{"compound": "ordered Ba0.5Sr1.5MgAs1.5P0.5", "space_group": "Cm, monoclinic", "method": "WC", "remark": "doubtful: it includes the strain energy of another functional's geometry", "formation enthalpy [eV atom⁻¹]": -1.06}
{"compound": "AgAlGeSe4", "space_group": "I-4", "method": "TM", "volume [A^3/atom]": 24.5}
{"compound": "Cu2ZnSnS4", "space_group": "I-4", "system": "-1.5% uniaxial strain along [001]", "method": "DFT-PBEsol", "remark": "doubtful: the gap is so narrow that the bands may be crossed or inverted", "calculated direct band gap [eV]": 0.089}
{"compound": "Cu8 Nb1 V1", "space_group": "Cmmm, orthorhombic", "method": "DFT (LDA)", "average DOS within approximately ±0.2 eV of the Fermi level [states/eV per atom]": 0.572}
{"compound": "Cs2Mg2PBi", "space_group": "P4mm", "method": "DFT-r2SCAN", "calculated density [g cm⁻³]": 4.570, "avg. NN distance rNN [angstrom]": 3.099, "a-axis length [angstrom]": 4.759, "c [angstrom]": 8.893, "average distance from the Cs site to its first coordination shell [angstrom]": 3.957}
{"compound": "P3 Pb1 Sb1 Sn2 Zn1", "space_group": "P1, triclinic", "method": "DFT (LDA)", "formation enthalpy [eV atom⁻¹]": 0.05}
{"compound": "MgS", "space_group": "P42/mnm", "method": "DFT-PBEsol", "formation enthalpy [eV atom⁻¹]": -1.40, "observed": "MgS (niningerite, Fm-3m): formation enthalpy -345.7 kJ/mol (298.15 K)"}
{"compound": "BaLa2Pt3Sn3", "space_group": "R32", "method": "DFT-HSE06", "volume [A^3/atom]": 26.2}
{"compound": "Co2 Re1 Ti3", "space_group": "P4/mmm, tetragonal", "method": "DFT-PBEsol", "lowest ω_opt(Γ) (< 0 if imaginary) [1/cm]": 97.46}
{"compound": "Br6 Cu2 Mo1", "space_group": "R-3, rhombohedral", "method": "rVV10", "remark": "doubtful", "volume [A^3/atom]": 25.2}
{"compound": "Ni3 Ti4", "space_group": "P6/mmm, hexagonal", "method": "PET-OMat-S (machine-learned potential)", "B0 [GPa]": 139}
{"compound": "ordered Hg0.8Mg0.2S0.8Te0.2", "space_group": "Imm2, orthorhombic", "method": "BEEF-vdW", "volume [A^3/atom]": 28.7}
{"compound": "ordered Cd0.8Zn0.2Se0.4Te0.6", "space_group": "Imm2, orthorhombic", "method": "DFT-HSE06", "volume [A^3/atom]": 31.4}
{"compound": "Au1 Cd1 Ni2", "space_group": "P4/mmm, tetragonal", "method": "BEEF-vdW", "volume [A^3/atom]": 15.1}
{"compound": "Cl4 I2 Rb2 Te1", "space_group": "I4/mmm, tetragonal", "system": "at a pressure of 4.5 GPa", "method": "CAM-B3LYP", "calculated energy band gap [eV]": 4.04}
{"compound": "La1 N4 Zr3", "space_group": "Pm-3m, cubic", "method": "DFT-r2SCAN", "average DOS within approximately ±0.2 eV of the Fermi level [states/eV per atom]": 0.325, "GH [GPa]": 132.3, "isotropic Young's modulus in the Voigt–Reuss–Hill (VRH) scheme [GPa]": 329.8, "C11 [GPa]": 429.6, "C12 [GPa]": 109.8, "C44 [GPa]": 116.6}
{"compound": "Ge2 S3 Sb1 Sc1 Se2", "space_group": "Cm, monoclinic", "method": "DFT-HSE06", "highest zone-center phonon frequency of the computed cell [1/cm]": 318.9}
{"compound": "NiPt3Cu8", "space_group": "P-3m1", "method": "PET-OMat-S (machine-learned potential)", "volume [A^3/atom]": 12.8}
{"compound": "Mo1 Ta2 V1", "space_group": "Fm-3m, cubic", "method": "MACE-MPA-0 (machine-learned potential)", "GH [GPa]": 52.46, "isotropic Young's modulus in the Voigt–Reuss–Hill (VRH) scheme [GPa]": 145.9, "C11 [GPa]": 354.7, "C12 [GPa]": 154.5, "C44 [GPa]": 33.00, "polycrystalline Poisson's ratio ν (Hill average)": 0.390}
{"compound": "Al1 Cl1 H1", "space_group": "I4/mmm, tetragonal", "system": "keeping the InHCl lattice", "method": "DFT-r2SCAN", "calculated energy band gap [eV]": 2.60}
{"compound": "Mo1 Ni2 Pt1", "space_group": "I-4m2, tetragonal", "method": "r²SCAN+rVV10", "formation enthalpy [eV atom⁻¹]": -0.17}
{"compound": "Ti2Tl", "space_group": "I4/mmm", "method": "DFT-HSE06", "formation enthalpy [eV atom⁻¹]": -0.02}
{"compound": "LiBaSb", "space_group": "P-6m2", "system": "on the lattice of LiBaAs", "method": "PET-MAD-S 1.6 (machine-learned potential)", "remark": "without LO-TO splitting", "ω_max(Γ) [1/cm]": 423}
{"compound": "RbSrAs", "space_group": "P4/nmm", "method": "DFT-PBEsol", "orientationally averaged effective hole mass (harmonic average) [mₑ]": 0.840, "GH [GPa]": 7.44, "isotropic Young's modulus in the Voigt–Reuss–Hill (VRH) scheme [GPa]": 19.71, "C11 [GPa]": 36.57, "C12 [GPa]": 3.16}